Compound & Space group & Method & Mean atomic volume [Å3/atom] \\
\hline
ordered GaP$_{0.4}$As$_{0.6}$ & No. 160 & PBE+D3 & 22.5 \\